{"formula": "amorphous InGaZnO4 of low density (5.53 g/cm³)", "case": "Ga atom (bonded to 4 O at 1.81 to 1.89 Å), defect-free, quenched sample 8", "xc": "HSE06 on r²SCAN geometries", "remark": "such values missed their lab check; a learned potential made the glass", "⁷¹Ga NMR quadrupolar coupling parameter C_Q [MHz]": -17.2}